Relaxed structures from a DFT study of these cases:
- an O vacancy with added F near the interface of amorphous HfO2 on amorphous SiO2 (model 2)
- an O vacancy near the interface of amorphous HfO2 on amorphous SiO2 (model 2)

They can include metastable forms and reference structures, such as a clean host or a free molecule. Learned potentials proposed many of the starting structures, and made any amorphous part.

A periodic cell (FHf40O150Si35, net moment 1 μB), relaxed in r2SCAN:
226
Lattice="11 0 0 0 11 0 0 0 24.807" pbc="T T T"
O 2.57 5.822 0.059
Hf 7.853 1.83 0.213
O 2.444 9.857 0.418
O 7.241 8.088 0.477
O 4.961 9.444 0.534
Hf 1.58 0.776 0.701
O 0.831 7.617 0.722
O 8.908 3.327 0.943
Hf 6.676 4.532 1.103
Hf 8.659 9.342 1.18
O 5.373 6.185 1.265
Hf 4.741 1.86 1.549
O 4.545 3.846 1.512
Hf 10.606 4.232 1.508
O 8.262 0.27 1.614
O 0.425 2.23 1.649
O 6.679 2.487 1.821
Hf 3.407 5.542 1.796
Hf 5.454 8.081 1.888
O 3.409 7.731 2.049
Hf 1.59 8.725 2.142
O 1.581 4.56 2.25
O 0.717 10.686 2.215
O 3.042 1.04 2.361
O 9.959 8.632 2.396
O 7.479 5.217 2.687
O 10.291 5.647 2.944
O 6.862 9.307 2.891
O 5.425 0.602 3.086
Hf 7.416 0.416 3.49
Hf 0.329 1.333 3.486
O 1.183 7.375 3.7
O 3.197 5.528 3.96
O 5.359 7.3 3.963
Hf 10.07 7.464 3.982
Hf 1.118 5.269 4.079
O 2.372 9.674 4.096
Hf 3.655 0.285 4.163
O 9.54 0.766 4.227
O 10.712 3.181 4.187
Hf 7.271 5.595 4.55
O 8.191 7.443 4.636
O 1.893 1.376 4.74
O 7.378 2.036 4.762
O 4.246 1.986 5.088
O 5.577 4.53 5.058
Hf 6.428 8.716 5.066
O 10.704 9.109 5.147
O 7.807 10.206 5.104
O 4.867 10.02 5.297
O 8.394 4.376 5.436
Hf 4.384 6.169 5.463
O 10.807 6.186 5.49
Hf 9.29 2.633 5.599
Hf 1.655 8.962 5.8
O 1.602 4.363 5.856
Hf 5.908 2.692 5.99
O 6.358 6.762 6.144
F 10.867 1.182 6.216
Hf 2.617 2.706 6.18
O 3.002 7.5 6.214
Hf 9.517 10.491 6.207
O 2.682 10.408 6.852
O 5.794 0.96 7.116
O 8.589 1.057 7.124
O 6.237 8.963 7.129
O 4.264 3.328 7.199
O 9.961 3.728 7.28
Hf 0.113 5.41 7.269
O 8.883 8.94 7.47
O 0.239 9.987 7.536
Hf 4.736 10.261 7.545
O 4.403 5.823 7.617
O 7.013 3.306 7.701
O 0.945 7.427 7.75
O 1.835 2.097 7.843
Hf 7.452 7.405 7.79
O 9.392 6.459 8.036
O 1.855 5.004 8.315
Hf 2.902 6.856 8.348
Hf 1.589 0.146 8.613
Hf 7.208 1.244 8.672
Hf 10.434 8.401 8.678
Hf 5.239 4.178 8.782
O 6.978 5.568 8.818
O 3.803 8.664 8.822
Hf 8.674 4.302 8.896
O 3.51 0.444 9.092
O 5.978 10.658 9.229
Hf 1.476 3.393 9.521
O 10.678 4.584 9.499
O 7.115 8.108 9.566
O 5.767 2.389 9.657
O 8.68 2.429 9.673
O 0.457 1.539 9.752
O 3.471 3.455 9.993
O 1.495 9.523 10.06
O 10.163 10.043 10.149
O 8.174 10.979 10.33
O 2.854 6.73 10.418
O 5.116 5.342 10.469
O 10.625 7.395 10.456
Hf 4.373 1.312 10.721
O 8.608 5.338 10.803
Hf 9.829 1.09 10.86
Hf 6.786 6.451 10.924
Hf 3.408 8.685 10.854
Hf 6.453 9.607 10.884
O 1.44 4.461 11.278
O 5.253 7.962 11.274
O 4.47 10.316 11.317
Hf 10.576 5.413 11.378
Hf 3.435 4.97 11.614
O 2.673 1.633 11.772
Hf 0.187 8.943 11.754
O 6.096 1.089 11.875
O 9.958 3.232 11.913
O 7.852 8.035 11.862
O 0.344 0.377 12.216
O 2.083 8.965 12.649
O 4.734 3.867 12.743
O 0.314 7.021 12.743
O 8.627 1.277 12.759
O 6.467 5.859 12.796
Si 1.619 1.154 12.898
Si 7.086 0.722 13.033
O 7.434 3.485 13.026
O 7.194 10.085 12.951
Si 8.909 2.896 13.089
O 9.756 9.344 13.062
Si 8.26 8.811 13.193
O 2.723 5.934 13.257
Si 6.115 4.416 13.383
O 0.276 4.883 13.728
O 1.144 2.401 13.822
Si 1.261 6.217 13.826
O 2.376 0.177 13.958
Si 2.292 9.597 14.168
O 6.692 1.127 14.52
O 9.653 3.041 14.519
Si 0.223 3.475 14.559
O 7.917 8.091 14.571
O 3.645 8.947 14.73
O 6.081 4.422 15.006
O 1.064 9.291 15.199
O 1.275 6.769 15.355
O 8.332 5.729 15.686
O 5.894 9.873 15.685
Si 6.006 0.466 15.818
Si 8.476 7.345 15.889
O 4.517 1.07 16.008
O 0.728 3.84 16.038
Si 4.606 8.943 16.016
O 9.989 7.816 16.075
Si 0.578 8.032 16.121
Si 7.133 4.731 16.184
O 5.116 7.455 16.319
O 7.707 3.358 16.807
O 6.902 0.869 17.099
O 2.617 2.424 17.085
O 7.579 7.75 17.181
O 3.829 9.49 17.317
Si 4.064 1.82 17.379
Si 1.348 3.34 17.436
O 6.354 5.449 17.407
Si 6.145 7.032 17.503
Si 6.843 2.364 17.741
O 0.936 8.222 17.692
O 5.275 2.832 17.761
O 0.145 2.577 18.223
O 1.904 4.506 18.428
O 3.963 0.779 18.608
Si 3.616 10.218 18.747
O 5.545 7.415 18.917
Si 0.844 9.044 19.109
O 7.456 2.294 19.203
O 2.091 10.047 19.172
O 10.555 10.025 19.211
O 9.64 4.354 19.545
Si 10.6 3.036 19.684
O 4.549 9.605 19.9
Si 2.084 4.397 20.051
O 8.208 10.909 20.203
Si 5.219 8.198 20.278
Si 8.166 1.502 20.404
O 9.742 1.906 20.425
O 0.855 8.106 20.43
O 3.537 3.844 20.483
O 7.902 6.242 20.504
Si 9.542 10.019 20.477
O 0.916 3.385 20.571
O 9.093 8.489 20.558
O 1.886 5.827 20.716
Si 9.116 5.213 20.821
O 6.565 8.499 21.092
O 4.29 7.264 21.195
O 10.347 6.083 21.345
Si 7.933 7.678 21.274
Si 0.784 6.794 21.38
O 5.977 4.171 21.556
O 7.354 1.939 21.724
Si 4.406 3.925 21.848
O 10.23 10.436 21.873
O 8.586 4.223 21.982
Si 7.21 3.45 22.321
O 4.324 2.418 22.508
O 3.918 5.218 22.725
Si 4.344 6.813 22.755
O 1.101 7.013 22.942
O 8.25 7.54 22.855
O 3.974 10.702 23.195
O 5.836 6.842 23.348
Si 10.134 10.892 23.423
O 3.58 8.038 23.538
Si 4.349 1.234 23.604
O 8.978 0.993 23.663
O 0.538 0.526 23.883
O 6.923 3.331 23.907
Si 7.284 7.001 24.036
Si 3.741 9.47 24.292
O 9.709 9.652 24.4
Si 1.114 6.426 24.474
O 5.674 1.179 24.587
O 3.262 1.707 24.739
O 0.029 5.231 24.703
O 7.781 5.655 24.686

A periodic cell (FHf40O150Si35, net moment 1 μB), relaxed in r2SCAN:
226
Lattice="11 0 0 0 11 0 0 0 24.807" pbc="T T T"
O 2.406 5.804 0.029
O 10.881 5.265 0.15
Hf 7.768 1.754 0.265
O 5.033 9.371 0.396
O 2.497 9.851 0.388
Hf 1.484 0.678 0.522
O 7.289 8.001 0.5
O 0.746 7.716 0.657
O 8.745 3.324 0.993
Hf 6.699 4.503 1.076
O 5.353 6.142 1.168
Hf 8.609 9.294 1.335
O 0.433 2.169 1.38
O 4.566 3.806 1.447
Hf 4.56 1.829 1.58
Hf 10.545 3.992 1.646
O 8.319 0.288 1.732
Hf 3.418 5.512 1.656
Hf 5.457 8.036 1.827
O 3.424 7.797 1.912
O 6.577 2.287 1.97
Hf 1.607 8.725 2.071
O 0.629 10.642 2.097
O 1.645 4.404 2.363
O 2.796 1.121 2.467
O 9.898 8.533 2.524
O 7.496 5.328 2.605
O 6.854 9.333 2.794
O 5.175 0.429 2.996
O 10.397 5.543 3.112
Hf 7.136 0.526 3.361
Hf 0.549 1.306 3.366
O 1.132 7.234 3.424
O 10.33 2.946 3.579
O 3.358 5.857 3.654
O 5.501 7.287 3.885
Hf 1.451 5.306 4.121
Hf 10.138 7.451 4.151
O 2.223 9.65 4.151
Hf 3.542 0.23 4.275
Hf 7.25 5.624 4.498
O 7.524 2.004 4.743
O 10.242 0.793 4.844
O 8.244 7.444 4.75
O 1.878 1.443 4.852
O 7.864 10.292 4.925
O 5.644 4.476 5.02
Hf 6.462 8.725 5.002
O 4.294 1.932 5.112
O 8.59 4.464 5.174
O 4.891 10.014 5.246
O 10.737 8.986 5.288
Hf 9.426 2.717 5.534
Hf 4.353 6.078 5.462
O 0.138 6.193 5.54
F 0.617 3.599 5.638
O 2.764 4.699 5.63
Hf 5.979 2.648 6.019
Hf 1.662 9.021 6.02
O 6.323 6.727 6.132
Hf 2.708 2.805 6.194
O 3.078 7.561 6.197
Hf 9.449 10.478 6.199
O 2.765 10.516 6.823
O 5.977 0.898 7.047
O 6.315 8.979 7.037
O 8.841 1.146 7.116
O 4.386 3.182 7.277
O 9.815 3.855 7.302
Hf 0.001 5.513 7.377
O 8.882 9.002 7.541
O 0.296 10.152 7.511
Hf 4.803 10.261 7.531
O 7.066 3.308 7.686
O 4.409 5.77 7.654
O 1.769 2.174 7.814
Hf 7.463 7.408 7.762
O 0.999 7.584 7.764
O 9.411 6.577 8.056
O 1.792 5.011 8.179
Hf 2.937 6.879 8.329
Hf 1.664 0.229 8.695
Hf 7.263 1.246 8.708
Hf 10.455 8.556 8.747
Hf 5.281 4.188 8.799
O 7 5.572 8.809
O 3.878 8.671 8.767
Hf 8.665 4.28 8.977
O 3.591 0.552 9.06
O 6.025 10.615 9.132
Hf 1.462 3.43 9.51
O 10.679 4.63 9.506
O 7.105 8.105 9.527
O 5.846 2.385 9.69
O 8.756 2.426 9.685
O 0.488 1.575 9.799
O 3.475 3.504 9.972
O 1.675 9.612 10.077
O 10.214 10.024 10.184
O 8.007 0.139 10.37
O 2.891 6.765 10.372
O 10.725 7.439 10.435
O 5.156 5.348 10.489
Hf 4.394 1.388 10.779
O 8.627 5.421 10.816
Hf 3.458 8.729 10.846
Hf 6.518 9.632 10.815
Hf 9.807 0.98 10.852
Hf 6.798 6.491 10.94
O 4.553 10.371 11.238
O 1.457 4.526 11.259
O 5.288 7.988 11.278
Hf 10.596 5.458 11.417
Hf 3.447 5.03 11.608
Hf 0.231 9.015 11.736
O 2.662 1.675 11.774
O 7.891 8.102 11.822
O 9.964 3.394 11.943
O 5.933 1.287 12.12
O 0.353 0.391 12.232
O 2.134 9.001 12.649
O 8.617 1.364 12.706
O 4.718 3.948 12.765
O 6.479 5.922 12.819
O 0.31 7.071 12.765
Si 1.617 1.189 12.907
O 7.203 10.16 12.897
O 7.429 3.55 13.05
O 9.779 9.407 13.045
Si 7.082 0.796 13.062
Si 8.912 2.977 13.076
O 2.737 6.015 13.235
Si 8.279 8.886 13.158
Si 6.11 4.479 13.399
O 1.135 2.43 13.833
O 0.32 4.924 13.751
Si 1.281 6.272 13.831
O 2.388 0.219 13.963
Si 2.321 9.636 14.167
O 9.65 3.086 14.518
O 7.927 8.146 14.529
O 6.864 1.103 14.615
Si 0.22 3.513 14.569
O 3.687 9.008 14.722
O 6.068 4.466 15.023
O 1.101 9.324 15.209
O 1.309 6.805 15.368
O 8.332 5.766 15.658
Si 8.485 7.386 15.841
O 5.924 9.893 15.751
Si 6.07 0.485 15.866
O 4.576 1.109 16
O 10.002 7.847 16.029
Si 4.618 8.973 16.025
O 0.706 3.856 16.063
Si 0.59 8.064 16.117
Si 7.142 4.765 16.182
O 5.121 7.476 16.301
O 7.697 3.388 16.817
O 2.63 2.455 17.058
O 7.595 7.791 17.14
O 6.905 0.897 17.185
O 3.805 9.492 17.319
Si 4.072 1.841 17.364
Si 1.345 3.338 17.443
O 6.384 5.488 17.415
Si 6.167 7.071 17.475
O 0.908 8.236 17.702
Si 6.833 2.413 17.772
O 5.26 2.864 17.79
O 0.163 2.538 18.232
O 1.881 4.493 18.465
O 3.928 0.789 18.585
Si 3.59 10.228 18.743
O 5.567 7.474 18.884
Si 0.819 9.04 19.128
O 7.436 2.369 19.244
O 2.072 10.038 19.196
O 10.535 10.027 19.238
O 9.591 4.282 19.528
Si 10.579 2.985 19.682
O 4.526 9.624 19.903
Si 2.043 4.38 20.088
O 8.13 10.893 20.085
Si 5.202 8.214 20.252
Si 8.137 1.475 20.377
O 9.726 1.838 20.412
O 0.813 8.088 20.446
O 8.992 8.419 20.397
Si 9.422 9.959 20.41
O 3.499 3.834 20.528
O 7.811 6.165 20.508
O 0.872 3.362 20.594
Si 9.046 5.149 20.79
O 1.839 5.8 20.78
O 4.276 7.234 21.133
O 6.533 8.488 21.099
Si 7.886 7.628 21.227
O 10.267 6.061 21.257
Si 0.698 6.766 21.381
O 5.967 4.113 21.576
O 7.348 1.863 21.732
Si 4.393 3.916 21.872
O 9.955 10.304 21.89
O 8.566 4.156 21.977
Si 7.198 3.375 22.331
O 4.293 2.418 22.553
Si 4.331 6.827 22.704
O 3.942 5.224 22.75
O 8.25 7.525 22.807
O 0.896 6.948 22.967
O 3.967 10.692 23.152
O 5.809 6.953 23.316
Si 9.985 10.778 23.429
O 3.497 8.022 23.458
Si 4.326 1.208 23.61
O 0.465 0.347 23.732
O 8.925 0.961 23.74
O 6.888 3.231 23.915
Si 7.272 7.003 23.989
Si 3.764 9.431 24.229
Si 0.942 6.422 24.516
O 9.58 9.613 24.485
O 7.673 5.583 24.553
O 5.602 1.153 24.654
O 3.2 1.643 24.737

A periodic cell (FHf40O150Si35, charge +1), relaxed in r2SCAN:
226
Lattice="11 0 0 0 11 0 0 0 24.807" pbc="T T T"
O 10.933 5.232 0.092
Hf 7.829 1.815 0.259
O 5.032 9.438 0.411
O 2.486 9.907 0.38
Hf 1.506 0.785 0.536
O 7.314 8.079 0.493
O 0.79 7.64 0.756
O 8.78 3.385 1.013
Hf 6.76 4.552 1.071
O 5.412 6.207 1.182
Hf 8.68 9.344 1.293
O 4.638 3.852 1.413
Hf 4.617 1.875 1.547
O 0.463 2.25 1.452
Hf 3.473 5.548 1.607
O 8.373 0.317 1.717
Hf 10.575 4.129 1.699
Hf 5.474 8.103 1.824
O 3.439 7.851 1.899
O 6.629 2.297 1.967
Hf 1.627 8.794 2.056
O 0.642 10.709 2.072
O 1.694 4.517 2.33
O 2.853 1.202 2.45
O 9.977 8.618 2.503
O 7.536 5.344 2.634
O 6.872 9.384 2.815
O 5.217 0.474 2.997
O 10.481 5.666 3.075
Hf 7.177 0.535 3.334
Hf 0.541 1.335 3.385
O 3.413 5.924 3.607
O 10.349 2.957 3.661
O 1.294 7.545 3.77
O 5.509 7.344 3.909
Hf 1.465 5.482 4.049
Hf 10.134 7.419 4.048
O 2.252 9.847 4.043
Hf 3.59 0.351 4.237
Hf 7.3 5.666 4.513
O 8.254 7.496 4.72
O 7.518 2.01 4.757
O 10.248 0.772 4.89
O 1.894 1.522 4.851
O 5.664 4.517 5.011
Hf 6.466 8.766 5.022
O 7.838 10.322 4.961
O 4.288 2.056 5.078
O 8.549 4.462 5.275
O 10.692 8.971 5.339
O 4.856 10.063 5.296
Hf 4.376 6.104 5.405
Hf 9.423 2.713 5.526
O 0.095 6.191 5.53
O 2.73 4.769 5.564
Hf 1.682 8.908 5.692
F 0.576 3.623 5.806
Hf 5.975 2.71 5.965
Hf 2.678 2.895 6.172
O 6.353 6.76 6.152
O 3.094 7.541 6.189
Hf 9.446 10.451 6.215
O 2.671 10.37 6.839
O 5.887 0.935 7.059
O 8.773 1.121 7.148
O 6.27 9.001 7.088
O 4.365 3.223 7.257
Hf 10.959 5.441 7.299
O 9.764 3.78 7.375
Hf 4.761 10.263 7.525
O 8.847 8.959 7.594
O 0.125 10.206 7.608
O 7.038 3.301 7.693
O 4.417 5.789 7.653
O 1.774 2.121 7.789
Hf 7.431 7.421 7.807
O 0.955 7.492 7.762
O 1.777 4.953 8.111
O 9.384 6.524 8.062
Hf 2.907 6.859 8.279
Hf 1.629 0.199 8.55
Hf 7.228 1.284 8.589
Hf 10.494 8.48 8.691
Hf 5.251 4.192 8.787
O 3.793 8.674 8.813
O 6.999 5.548 8.869
O 3.579 0.474 9.04
Hf 8.639 4.262 9.001
O 6.13 10.673 9.238
Hf 1.474 3.437 9.462
O 10.66 4.614 9.531
O 6.979 8.079 9.582
O 5.803 2.4 9.66
O 8.639 2.369 9.748
O 0.513 1.593 9.806
O 3.454 3.473 9.956
O 1.313 9.537 10.016
O 9.903 10.142 10.247
O 2.816 6.713 10.345
O 8.531 10.713 10.43
O 5.102 5.35 10.491
O 10.578 7.456 10.483
Hf 4.41 1.304 10.692
Hf 3.368 8.65 10.831
O 8.617 5.346 10.899
Hf 6.396 9.573 10.941
Hf 9.934 1.242 10.961
Hf 6.775 6.435 10.956
O 1.435 4.473 11.255
O 5.184 7.962 11.341
O 4.424 10.312 11.255
Hf 10.594 5.472 11.395
Hf 3.438 4.945 11.615
O 6.258 0.908 11.701
O 2.758 1.629 11.818
Hf 0.179 8.963 11.798
O 7.816 8.039 11.865
O 9.96 3.183 11.953
O 0.396 0.407 12.254
O 2.082 9.003 12.633
O 4.738 3.815 12.724
O 8.637 1.258 12.84
O 6.427 5.844 12.819
O 0.35 7.051 12.751
Si 1.686 1.176 12.94
Si 7.097 0.68 13.022
O 7.433 3.476 13.027
O 7.18 10.046 13.013
O 9.735 9.334 13.081
Si 8.9 2.885 13.151
O 2.739 5.94 13.236
Si 8.246 8.78 13.215
Si 6.098 4.392 13.397
O 0.288 4.901 13.714
O 1.182 2.433 13.84
Si 1.289 6.227 13.834
O 2.403 0.18 14.003
Si 2.292 9.596 14.179
O 6.526 1.158 14.423
O 9.677 3.065 14.551
Si 0.249 3.505 14.579
O 7.914 8.031 14.571
O 3.626 8.907 14.723
O 6.064 4.388 15.014
O 1.048 9.282 15.184
O 1.31 6.771 15.359
O 5.858 9.888 15.638
O 8.329 5.693 15.682
Si 5.935 0.483 15.771
Si 8.485 7.303 15.895
O 4.454 1.077 16.008
Si 4.597 8.935 16.006
O 0.74 3.9 16.051
O 10.001 7.772 16.053
Si 0.583 8.023 16.127
Si 7.121 4.712 16.189
O 5.133 7.456 16.299
O 7.708 3.346 16.803
O 6.884 0.876 17.014
O 2.615 2.498 17.103
O 7.593 7.725 17.181
O 3.82 9.491 17.303
Si 4.036 1.838 17.385
O 6.34 5.44 17.401
Si 1.339 3.395 17.464
Si 6.147 7.025 17.492
Si 6.832 2.344 17.717
O 0.925 8.216 17.696
O 5.27 2.824 17.751
O 0.14 2.593 18.215
O 1.863 4.554 18.482
O 3.915 0.786 18.601
Si 3.603 10.218 18.736
O 5.537 7.424 18.893
Si 0.833 9.027 19.125
O 7.429 2.256 19.182
O 2.09 10.014 19.185
O 10.555 10.022 19.221
O 9.585 4.307 19.535
Si 10.574 3.011 19.681
O 4.561 9.625 19.876
Si 2.046 4.408 20.106
O 8.16 10.873 20.128
Si 5.214 8.211 20.25
Si 8.146 1.46 20.374
O 9.727 1.853 20.395
O 0.828 8.085 20.444
O 9.041 8.425 20.421
Si 9.473 9.963 20.425
O 3.511 3.863 20.518
O 7.832 6.186 20.522
O 0.877 3.374 20.585
Si 9.065 5.171 20.808
O 1.853 5.808 20.84
O 6.557 8.498 21.069
O 4.277 7.27 21.155
Si 7.911 7.651 21.23
O 10.288 6.07 21.288
Si 0.711 6.789 21.415
O 5.993 4.14 21.557
O 7.355 1.891 21.712
Si 4.418 3.945 21.856
O 10.048 10.331 21.883
O 8.591 4.172 21.987
Si 7.216 3.399 22.321
O 4.326 2.444 22.53
O 3.983 5.249 22.747
Si 4.347 6.857 22.722
O 8.266 7.58 22.812
O 0.902 7.021 22.996
O 3.984 10.726 23.148
O 5.829 6.989 23.328
Si 10.046 10.827 23.416
O 3.519 8.057 23.48
Si 4.361 1.242 23.593
O 0.492 0.463 23.738
O 8.933 0.963 23.723
O 6.929 3.278 23.913
Si 7.292 7.061 23.995
Si 3.765 9.479 24.234
Si 0.976 6.412 24.516
O 9.684 9.642 24.473
O 5.645 1.193 24.631
O 7.724 5.654 24.573
O 3.245 1.693 24.725
O 2.465 5.823 24.786

A periodic cell (FHf40O150Si35, net moment 1 μB), relaxed in r2SCAN:
226
Lattice="11 0 0 0 11 0 0 0 24.807" pbc="T T T"
O 10.955 5.216 0.075
Hf 7.825 1.79 0.271
O 5.047 9.398 0.397
O 2.503 9.867 0.385
Hf 1.498 0.72 0.524
O 7.306 8.044 0.482
O 0.792 7.639 0.755
O 8.783 3.354 1.027
Hf 6.748 4.508 1.094
O 5.421 6.163 1.191
Hf 8.652 9.318 1.296
O 0.452 2.196 1.424
O 4.618 3.823 1.423
Hf 4.596 1.844 1.555
Hf 3.471 5.524 1.634
O 8.346 0.294 1.719
Hf 10.593 4.1 1.676
Hf 5.483 8.065 1.821
O 3.457 7.827 1.936
O 6.609 2.29 1.954
Hf 1.632 8.75 2.104
O 0.637 10.648 2.058
O 1.693 4.483 2.3
O 2.826 1.153 2.454
O 9.897 8.553 2.519
O 7.517 5.246 2.698
O 6.865 9.337 2.803
O 5.202 0.448 2.983
O 10.438 5.613 3.045
Hf 7.159 0.51 3.346
Hf 0.575 1.299 3.363
O 3.39 5.875 3.638
O 10.447 2.97 3.688
O 1.238 7.45 3.704
O 5.58 7.229 3.882
Hf 1.428 5.431 4.032
Hf 10.119 7.362 4.062
O 2.193 9.796 4.116
Hf 3.574 0.286 4.256
Hf 7.2 5.662 4.544
O 7.534 1.992 4.719
O 10.229 0.713 4.786
O 8.255 7.418 4.832
O 1.893 1.476 4.854
O 7.835 10.285 4.942
O 5.615 4.474 5.037
Hf 6.446 8.73 5.012
O 4.299 1.967 5.117
O 4.863 9.995 5.223
O 10.673 8.915 5.32
O 8.466 4.364 5.353
Hf 9.473 2.609 5.519
O 0.05 6.048 5.521
Hf 4.305 6.044 5.468
O 2.63 4.691 5.581
Hf 1.636 8.976 5.878
Hf 5.993 2.649 6.019
F 0.5 3.351 6.038
Hf 2.674 2.815 6.206
O 6.263 6.73 6.169
O 3.057 7.542 6.189
Hf 9.45 10.422 6.183
O 2.729 10.438 6.836
O 5.969 0.886 7.039
O 6.288 8.989 7.042
O 8.896 1.169 7.071
O 9.525 4.044 7.188
O 4.373 3.186 7.264
Hf 10.996 5.568 7.399
O 0.265 10.117 7.502
Hf 4.763 10.25 7.538
O 8.825 9.049 7.588
O 7 3.294 7.743
O 4.356 5.739 7.655
Hf 7.434 7.427 7.774
O 0.959 7.517 7.75
O 1.85 2.117 7.869
O 9.395 6.644 8.082
O 1.773 4.979 8.192
Hf 2.911 6.874 8.328
Hf 1.657 0.172 8.664
Hf 7.228 1.232 8.712
Hf 10.427 8.544 8.731
Hf 5.237 4.165 8.806
O 6.951 5.585 8.82
O 3.877 8.64 8.779
Hf 8.571 4.276 9.024
O 3.587 0.49 9.066
O 5.99 10.611 9.146
O 10.615 4.532 9.411
Hf 1.449 3.379 9.499
O 7.055 8.106 9.538
O 5.814 2.355 9.707
O 8.727 2.403 9.668
O 0.446 1.53 9.764
O 3.459 3.479 9.981
O 1.649 9.569 10.069
O 10.18 9.982 10.199
O 7.985 0.118 10.363
O 2.871 6.742 10.373
O 10.727 7.398 10.42
O 5.128 5.332 10.503
Hf 9.791 0.944 10.837
Hf 4.369 1.349 10.781
O 8.605 5.422 10.811
Hf 6.491 9.629 10.829
Hf 3.437 8.701 10.851
Hf 6.758 6.493 10.95
O 1.414 4.524 11.217
O 5.264 7.972 11.305
O 4.522 10.345 11.263
Hf 10.584 5.448 11.391
Hf 3.423 5.002 11.603
Hf 0.212 8.977 11.728
O 2.623 1.672 11.755
O 7.874 8.094 11.823
O 9.942 3.398 11.925
O 5.914 1.254 12.119
O 0.331 0.371 12.221
O 8.605 1.355 12.691
O 2.109 8.967 12.651
O 4.697 3.94 12.776
O 6.467 5.91 12.827
O 0.273 7.032 12.756
Si 1.592 1.17 12.897
O 7.2 10.151 12.905
O 7.409 3.535 13.025
O 9.774 9.38 13.049
Si 7.073 0.787 13.062
Si 8.896 2.969 13.059
O 2.708 5.994 13.222
Si 8.269 8.871 13.161
Si 6.096 4.464 13.4
O 1.11 2.401 13.836
O 0.31 4.894 13.75
Si 1.255 6.247 13.827
O 2.381 0.199 13.936
Si 2.312 9.617 14.16
O 9.628 3.073 14.505
O 7.917 8.133 14.532
O 6.863 1.109 14.613
Si 0.201 3.489 14.574
O 3.682 9 14.715
O 6.075 4.441 15.023
O 1.099 9.316 15.211
O 1.288 6.794 15.358
O 8.332 5.759 15.661
O 5.919 9.9 15.739
Si 8.48 7.379 15.845
Si 6.07 0.49 15.866
O 4.579 1.121 16.005
O 9.995 7.848 16.034
Si 4.617 8.975 16.017
O 0.687 3.834 16.067
Si 0.584 8.057 16.118
Si 7.144 4.756 16.184
O 5.119 7.479 16.3
O 7.707 3.386 16.827
O 2.643 2.482 17.063
O 7.59 7.786 17.142
O 6.909 0.895 17.185
O 3.808 9.501 17.31
Si 4.078 1.851 17.371
O 6.374 5.484 17.407
Si 1.346 3.344 17.452
Si 6.162 7.067 17.474
O 0.914 8.225 17.7
Si 6.845 2.407 17.781
O 5.274 2.861 17.804
O 0.177 2.534 18.25
O 1.869 4.51 18.47
O 3.922 0.794 18.585
Si 3.598 10.23 18.739
O 5.566 7.465 18.886
Si 0.829 9.033 19.126
O 7.456 2.364 19.249
O 2.084 10.027 19.195
O 10.547 10.025 19.227
O 9.624 4.294 19.546
Si 10.602 2.989 19.7
O 4.547 9.63 19.891
Si 2.056 4.394 20.093
O 8.151 10.899 20.1
Si 5.215 8.217 20.251
Si 8.156 1.481 20.392
O 9.743 1.848 20.431
O 0.824 8.088 20.447
O 9.012 8.428 20.405
Si 9.446 9.966 20.411
O 3.522 3.852 20.508
O 7.84 6.172 20.509
O 0.9 3.362 20.606
Si 9.076 5.16 20.807
O 1.852 5.806 20.803
O 4.291 7.246 21.141
O 6.549 8.489 21.094
Si 7.904 7.634 21.228
O 10.29 6.071 21.295
Si 0.719 6.782 21.407
O 5.991 4.121 21.573
O 7.366 1.874 21.745
Si 4.414 3.923 21.857
O 10 10.316 21.881
O 8.588 4.167 21.988
Si 7.218 3.389 22.337
O 4.313 2.423 22.531
O 3.963 5.228 22.735
Si 4.353 6.83 22.71
O 8.266 7.533 22.808
O 0.93 7.001 22.988
O 3.983 10.704 23.146
O 5.835 6.924 23.323
Si 10.032 10.796 23.418
O 3.536 8.036 23.463
Si 4.351 1.22 23.596
O 0.497 0.398 23.717
O 8.948 0.956 23.741
O 6.925 3.265 23.928
Si 7.297 7.012 23.997
Si 3.775 9.451 24.231
Si 0.993 6.409 24.52
O 9.658 9.614 24.469
O 5.633 1.173 24.632
O 7.737 5.621 24.607
O 3.229 1.662 24.725
O 2.486 5.832 24.803
